First-principles data

- SrPtP (P-6m2, No. 187): r2SCAN meta-GGA L* 80, a* 0.00, CIE b* 11, colour coordinate C* (CIELAB) 11
- Ta3Cu3N (Fd-3m): r2SCAN meta-GGA L* 77, a* -2, CIE b* 6, colour coordinate C* (CIELAB) 6
- Pd4ZnAl3 (R-3m): r2SCAN meta-GGA L* 84, a* 5, CIE b* 48, colour coordinate C* (CIELAB) 48
- Sr2Ca6IrPt (Fm-3m): r2SCAN meta-GGA L* 76, a* 4, CIE b* 0.00, colour coordinate C* (CIELAB) 4
- SrIr4Ge6 (I-42m, No. 121): r2SCAN meta-GGA L* 74, a* 0.00, CIE b* -2, colour coordinate C* (CIELAB) 2
- ZrCu7In5 (Imm2, No. 44): r2SCAN meta-GGA L* 79, a* 4, CIE b* -2, colour coordinate C* (CIELAB) 5
- NbVMn4 (F-43m, No. 216): r2SCAN meta-GGA L* 81, a* 0.00, CIE b* 0.00, colour coordinate C* (CIELAB) 0.00
- Y2ScAg3 (P4/mmm, No. 123): r2SCAN meta-GGA L* 69, a* 7, CIE b* 5, colour coordinate C* (CIELAB) 9
- In3Ga8Sn3 (Immm, No. 71): r2SCAN meta-GGA L* 93, a* 0.00, CIE b* 0.00, colour coordinate C* (CIELAB) 0.00
- SrCaLa2Rh (P4/mmm): r2SCAN meta-GGA L* 79, a* -1, CIE b* 8, colour coordinate C* (CIELAB) 8
- Nb2Cr3Mn (R-3m, No. 166): r2SCAN meta-GGA L* 82, a* 0.00, CIE b* 0.00, colour coordinate C* (CIELAB) 1
- Ag9ZnAl2 (P4/mmm, No. 123): r2SCAN meta-GGA L* 91, a* -6, CIE b* 11, colour coordinate C* (CIELAB) 12
- AgGeTe2 (Pmn21, No. 31): r2SCAN+rVV10 L* 67, a* 1, CIE b* 3, colour coordinate C* (CIELAB) 3
- Y2Cu2Ga (C2/c, No. 15): r2SCAN meta-GGA L* 82, a* -1, CIE b* 17, colour coordinate C* (CIELAB) 17
- Ti3NSe (Cmcm): r2SCAN meta-GGA L* 79, a* 1, CIE b* 3, colour coordinate C* (CIELAB) 3
- RhPd2Cu (P4/mmm, No. 123): r2SCAN meta-GGA L* 87, a* 0.00, CIE b* 4, colour coordinate C* (CIELAB) 4